Formula, Space group, Case, Theory, Remark, Result
ZrTiSe2Te2, -, "Sc substituting for Zr in a sheet, 1 in 12", HSE06 hybrid DFT, -, maximum spin magnetic moment on a single atom 0.145 μB
(001) Rb1 Se2 Ti1 surface, C2/c, 8.3 Å film, HSE06 hybrid DFT, -, maximum spin magnetic moment on a single atom 0.855 μB
2H-SnS2, P-3m1, "Bi substituting for Sn, 1 in 9", r2SCAN+D3(BJ), -, maximum spin magnetic moment on a single atom 0.086 μB
elpasolite K2NaCrF6, -, -, r2SCAN meta-GGA, -, maximum spin magnetic moment on a single atom 2.539 μB
Co2 O7 P2, P2_1/c, -, MS-PBEl, not the ground state, maximum spin magnetic moment on a single atom 2.734 μB
VGeO4, I41md, "(110) surface, 8.9 Å film", mBEEF, -, maximum spin magnetic moment on a single atom 1.172 μB
(100) Ba2 Fe1 O6 Sr1 surface, I4/m, 8.8 Å film, HSEsol, -, maximum spin magnetic moment on a single atom 2.799 μB
wolframite-type ScTaO4, -, "rhenium substituting for tantalum (Re_Ta), 1 in 4", mTASK, "doubtful: differences from other cells or methods may come from unequal k-meshes, smearings or other settings", maximum spin magnetic moment on a single atom 1.816 μB
(11-20) hexagonal perovskite RbCoCl3 surface, -, 10.4 Å film, r2SCAN+rVV10, -, maximum spin magnetic moment on a single atom 2.639 μB
(100) H2 O5 V2 surface, C2/m, 6.0 Å film, r2SCAN meta-GGA, -, maximum spin magnetic moment on a single atom 0.849 μB
Fe3 Li1 O12 Sr4, Im-3m, -, HSE12s, -, maximum spin magnetic moment on a single atom 3.336 μB
(0001) Cl3 Pu1 surface, P6_3/m, 8.3 Å film, r2SCAN meta-GGA, -, maximum spin magnetic moment on a single atom 5.004 μB
Ba3 Cu2 O5, -, "(010)-cut slab, about 8 Å thick (on the ordered crystal's own axes), with Sr for the outermost Ba", HSEsol, -, maximum spin magnetic moment on a single atom 0.403 μB
(11-20) Cr1 Cs1 Te2 surface, R-3m, 4.1 Å film, DFT (PBEsol), -, maximum spin magnetic moment on a single atom 3.103 μB
(100) Cl4 Cs2 F2 Mn1 surface, I4/mmm, 10.3 Å film, HISS, -, maximum spin magnetic moment on a single atom 2.913 μB
I3 In1 Mn1, -, "(110)-cut slab, about 8 Å thick (on the ordered crystal's own axes)", DFT (PBEsol), not the ground state, maximum spin magnetic moment on a single atom 4.329 μB
Mg2 O7 V2, C2/c, "neutral vacant oxygen site (Va_O) (site 3 of 4), 44-atom cell", r2SCAN meta-GGA, doubtful: the result may have an error that comes from the set-up or the analysis, maximum spin magnetic moment on a single atom 1.067 μB
(010) honeycomb layered Na3SbCo2O6 surface, -, 13.6 Å film, HISS, -, maximum spin magnetic moment on a single atom 2.719 μB
(001) Cu1 F6 Zr1 surface, C2/m, 12.4 Å film, r2SCAN+D3(BJ)-ATM, -, maximum spin magnetic moment on a single atom 0.833 μB
(10-11) corundum-type V2O3 surface, -, 4.0 Å film, HSE12, -, maximum spin magnetic moment on a single atom 1.445 μB
(110) orthorhombic BaVS3 surface, -, 17.2 Å film, HISS, -, maximum spin magnetic moment on a single atom 1.234 μB
Cs1 S1 Se2 V1, P-1, -, HSE06 hybrid DFT, -, maximum spin magnetic moment on a single atom 1.250 μB
(110) triclinic CuWO4 surface, -, 3.4 Å film, r2SCAN meta-GGA, not the ground state, maximum spin magnetic moment on a single atom 0.668 μB
As1 Gd1 O1 Zn1, P4/nmm, -, PBEsol+SOC, -, maximum spin magnetic moment on a single atom 6.720 μB; maximum absolute site-resolved orbital moment m_orb 0.028 μB